Calculated properties

formula, symmetry, case, theory, remark, result
PdGa, P2₁3, "(001) face, t_film = 14.6 Å", HSEsol, doubtful: it includes the strain energy of another functional's geometry, surface energy 1.35 J/m²
HfZrRuCo, F-43m, -, PET-OMat-S (machine-learned potential), -, volume 16.8 Å³ per atom
Rh₅Sn, Cmmm, "(010) face, t_film = 11.6 Å", HSE, -, work function 4.82 eV
Ni₈Al, I4/mmm, "(001) face, t_film = 3.5 Å", PET-OMat-S (machine-learned potential), -, surface energy 2.28 J/m²
LiRhGa2, Fm-3m, "neutral Li-on-Rh antisite, 64-atom cell, from the pure elements", r²SCAN, doubtful, defect formation energy 1.42 eV
Ba3Mg2, P4/mmm, "(110) surface, 6.0 Å film", r²SCAN, -, work function 2.35 eV
LaPdSn, P-62m, "(10-10) surface, 6.6 Å film", r²SCAN, -, surface energy 1.13 J/m²
Pt₅Cu₄, I4/mmm, "(100) face, t_film = 8.1 Å", PET-OMAD-S (machine-learned potential), -, surface energy 1.91 J/m²
Hf₃TiS₈, R-3m, "nanosheet, 1-layer slab", HSEsol+SOC, -, ionization potential 6.76 eV
La₂AsSb, P4/mmm, "(110) face, t_film = 12.6 Å", r²SCAN, doubtful: the gap is so narrow that the bands may be crossed or inverted, computed smallest direct gap 0.041 eV
In₃AlGaP₅, Pm, -, GGA-PBEsol, -, density 4.252 g/cm³; mean distance to the nearest neighbour 2.429 Å; lattice constant a 6.982 Å; lattice constant b 4.044 Å; lattice constant c 16.65 Å; β of the conventional cell 97.95 °
RuCu, P-6m2, "(11-20) surface, 7.8 Å film", r²SCAN, -, work function 4.48 eV
Cd2Au2InSn, P-4m2, -, GGA-PBEsol, doubtful, energy of mixing from CdAuSn and CdAuIn in the F-43m structure 2.664 meV/atom
In5As2Sb3, C2/m, "neutral In vacancy (site 3 of 3), 30-atom cell", GGA-PBEsol, -, mean outward shift of the defect site's first shell of neighbours -0.399 Å; largest shift of a host atom 2.068 Å
Zr₄AuSnC₂, P-6m2, "Pd_Au defect, 1 out of 4", HSE, doubtful: it includes the strain energy of another functional's geometry, substitution energy -0.26 eV
Na2CrF4, P21/c, "(010) surface, 14.0 Å film", r²SCAN, -, surface energy 0.47 J/m²